{"compound": "(2×2)-O_fcc/Ir(111) at θ_O = 0.25", "system": "surface Ir atom (bonded to 9 Ir, and to 2 C of the adsorbate; 1.0 Å below the adsorbate-free surface's top heavy atom) beside intact adsorbed CpH, coverage 0.98 per nm²", "method": "r²SCAN ΔSCF on r²SCAN+rVV10 geometries", "remark": "its lab check passed, but had no case like this; a bond of the surface opens", "Ir 4f7/2 core-level binding energy relative to EF (calibrated against one experimental peak) [eV]": 60.48, "Ir 4f7/2 CLS relative to the substrate component [eV]": -0.33, "initial-state Ir 4f7/2 chemical shift referenced to the substrate signal [eV]": -0.51, "Ir 4f7/2 XPS shift due to final-state effects, measured from the substrate's own peak [eV]": 0.18}
{"compound": "zinc-blende InP", "space_group": "F-43m", "system": "Pd on In's site, net spin 2 μB at charge +1 and 3 μB at charge 0", "method": "HSE06", "remark": "the same atoms are lower as another defect; the spin is unsure; such energies were too low in their lab check", "photon energy of vertical emission on electron capture at charge +1, if radiative [eV]": 1.12, "E_abs for electron photoemission to the conduction band from q = 0 (vertical) [eV]": 1.34, "vertical photoionisation energy for hole release from charge state +1 [eV]": 0.23}
{"compound": "initially bare Mo(211), after adsorbing 2.1 N per nm²", "system": "0.97 nm² cell", "method": "RPBE//r²SCAN+rVV10", "remark": "its electronic state is in doubt; r2SCAN+rVV10 missed its lab check on level shifts; r2SCAN+rVV10's magnetism here may be an artefact", "work function [eV]": 4.02, "work function change relative to the unmodified surface [eV]": 0.08}
{"compound": "amorphous InGaZnO4 with a surface OH density of 6.9 nm⁻²", "system": "reaction OH* + NH3 → NH2* + H2O (surface group's replacement), 1.16 nm² cell", "method": "transition-state theory on rev-vdW-DF2//r²SCAN+rVV10", "remark": "not checked against measurements; a higher saddle may lie on the way; one patch of a glass that a learned potential made; the barrier may be largely the molecule's release from another site; the products lie above the transition state", "decadic logarithm of the rate of passage over the barrier (s⁻¹ per empty site) starting from gas at 1 Torr and 200 °C": 2.1, "decadic logarithm of the rate of passage over the barrier (s⁻¹ per empty site) starting from gas at 1 Torr and 300 °C": 2.0, "decadic logarithm of the rate of passage over the barrier (s⁻¹ per empty site) starting from gas at 1 Torr and 400 °C": 1.9, "log10 of the first-order rate constant in s⁻¹ for barrier crossing from the adsorbed state at 100 °C": 1.8, "log10 of the first-order rate constant in s⁻¹ for barrier crossing from the adsorbed state at 200 °C": 3.9, "log10 of the first-order rate constant in s⁻¹ for barrier crossing from the adsorbed state at 300 °C": 5.4}
{"compound": "a-InZnO (In:Zn = 1:3)", "system": "In atom (bonded to 6 O; 4.00 Å from the defect) at an O vacancy holding two H (charge 0; as two H on metals; the missing O was bonded to 3 In and 1 Zn; nearest metals In at 1.7 Å, Zn at 2.3 Å, In at 2.4 Å, In at 2.7 Å and In at 3.6 Å)", "method": "LAK on r²SCAN geometries", "remark": "such values missed their lab check, which had only other elements; a learned potential made the glass", "¹¹⁵In NQCC (C_Q) [MHz]": 91}
{"compound": "elementary step CH3CHCH2* → CH2CHCH2* + H* on the Si-precovered (15.3 per nm²) Si-terminated IrSi(011) surface, axes b < a < c", "system": "1.57 nm² cell", "method": "harmonic transition-state theory on rev-vdW-DF2", "remark": "this method missed its lab check on clean surfaces' barriers; the barrier may be too high, as the path starts above the reactants' lowest state; the layer is metastable", "log10 of the reaction probability per gas-surface collision at 300 °C": -2.4}
{"compound": "gaseous Sn(tBu)(NMe2)2", "system": "name: (tert-butyl)bis(dimethylamido)tin", "method": "G0W0@ωB97X-D3(BJ)//ωB97X-D3(BJ)", "remark": "not checked against measurements", "ionisation energy of occupied level 13, counted from the highest, degenerate levels grouped [eV]": 13.6, "ionisation energy of occupied level 14, counted from the highest, degenerate levels grouped [eV]": 14.7, "ionisation energy of occupied level 15, counted from the highest, degenerate levels grouped [eV]": 14.9, "ionisation energy of occupied level 16, counted from the highest, degenerate levels grouped [eV]": 15.0, "ionisation energy of occupied level 17, counted from the highest, degenerate levels grouped [eV]": 15.3, "ionisation energy of occupied level 18, counted from the highest, degenerate levels grouped [eV]": 15.5}
{"compound": "pristine Rh(111)", "system": "ordered monolayer of the carboxylic acid C9H18O2 (R-COOH → RCOO* + ½ H2, R = octyl), 4.02 molecules per nm², 1 per cell", "method": "rev-vdW-DF2", "number of tail bonds in the gauche conformation [per cell]": 0, "mean molecule–substrate bond count [per molecule]": 2, "mean molecule–substrate oxygen–rhodium bond distance [Å]": 2.08}
{"compound": "amorphous SiO2 (4.1 F nm⁻²)", "system": "ligand transfer F* + Zn(CH3)2 → CH3* + ZnF(CH3), which hands CH3 to a top Si atom (originally bonded to 3 O and 1 F), 1.45 nm² cell", "method": "rev-vdW-DF2//r²SCAN+rVV10", "remark": "r2SCAN+rVV10 missed its lab check on barriers; one patch of a glass that a learned potential made; the surface is metastable, as it has a lower form", "energy barrier from the adsorbed state [eV]": 1.54, "energy of the TS referenced to the separated reactants [eV]": 1.23, "backward barrier from the adsorbed product state [eV]": 1.38, "maximum energy climb along the path through desorption, from any state to a later one [eV]": 1.54}
{"compound": "gaseous Ru(CO)(tBu-dad)⁻", "system": "doublet, anion of: carbonyl(1,4-di-tert-butyl-1,4-diazabutadiene)ruthenium", "method": "ωB97M-V//ωB97X-D3(BJ)", "relative electronic energy of the quartet state (doublet = 0) [eV]": 0.19}
{"compound": "the gas-phase ligand exchange SiF4 + BBr3 → SiBrF3 + BBr2F", "method": "CCSD(T)//ωB97X-D3(BJ)", "remark": "not checked against measurements", "molar reaction enthalpy ΔrH at T = 298 K [kJ/mol]": 4.4}
{"compound": "dissociation of adsorbed SiH3N(CH3)2 into adsorbed N(CH3)2 and SiH3 on Si-terminated CoSi2(111) with 9.0 preadsorbed Cl atoms per nm²", "system": "1.12 nm² cell", "method": "harmonic transition-state theory on optB88-vdW//rev-vdW-DF2", "remark": "the same calculation in rev-vdW-DF2 missed its lab check on clean surfaces' barriers; the surface itself rearranges; the layer rearranges into a higher form than its reference, and a lower one may exist; may include a further rebuilding of the surface; a lower path may have been missed; no saddle, and the path may rise further; may be too fast, as any rise to the separated fragments isn't counted", "log10 of the rate constant of the forward reaction in s⁻¹ at 200 °C": -12.8, "log10 of the rate constant of the forward reaction in s⁻¹ at 300 °C": -8.2, "log10 of the rate constant of the forward reaction in s⁻¹ at 400 °C": -5.1, "log10 of the unblocked reaction probability per gas-surface encounter at 300 °C (no blocking by the layer)": -19.8}
{"compound": "bare Ru(0001)", "system": "band of the umbrella of CH3 bonded to three Ru (3 modes per cell) at the reacting site after the step AlMe2* → AlMe* + Me* (earlier: AlMe3 monomer dissociates at its bond to Me), 1.0 nm² cell", "method": "r²SCAN+rVV10", "remark": "not checked against measurements; one Me had left the Al atom beforehand, which the equation doesn't show; the product may have lower forms", "IR band intensity per simulation cell (electric field along the surface normal) [km/mol]": 36}
{"compound": "diffusion of the pair of substitutional Ag and a vacancy on Al sites along the Σ3 (112)[1-10] symmetric tilt grain boundary in CsCl-type IrAl", "method": "RPBE", "remark": "not checked against measurements", "migration barrier along [1-10] [eV]": 2.24}
{"compound": "Zn on Ru's site in amorphous Ru50Ta50", "system": "mean over sites", "method": "RPBE on r²SCAN geometries", "remark": "the same calculation in r2SCAN missed its lab check; a learned potential made the glass; only 2 sites gave a value; sites were chosen for an easy hop of the host's atom", "Ea(vacancy hop) − Ea(Ru self-hop), from barrier difference minus vacancy binding [eV]": -0.10}
{"compound": "Si0.5Ge0.5(100)-(2×1), with one H on each dimer atom", "system": "etch step (*Ge)(*Si)GeF2 + HF(g) + H2O(g) → (*Si)GeF3 + *GeH + H2O(g) (HF breaking the Ge-Ge back bond, with H2O as the proton's relay; once the site has reacted with 1 HF), at the Ge that starts bonded to F at 1.75, F at 1.77, Si at 2.39 and Ge at 2.42 Å, whose 2.42 Å bond breaks, 1.22 nm² cell", "method": "transition-state theory on HSE06-D3(BJ)//r²SCAN+rVV10", "remark": "r2SCAN+rVV10 missed its lab check on barriers; one random arrangement of the alloy", "base-10 logarithm of the first-order rate constant in s⁻¹ for reaction of the adsorbed reactant at 25 °C": -18.4, "base-10 logarithm of the first-order rate constant in s⁻¹ for reaction of the adsorbed reactant at 250 °C": -5.4, "base-10 logarithm of the first-order rate constant in s⁻¹ for reaction of the adsorbed reactant at 600 °C": 1.4}